Computed values

1. Ni in the Σ = 5 (310) symmetric tilt boundary of fcc Al, tilt axis [001], 0.99 solutes per nm² of boundary: r2SCAN (remark: this method missed its lab check) segregation energy from its most stable site in bulk Al (negative if bound) (most stable site) -0.93 eV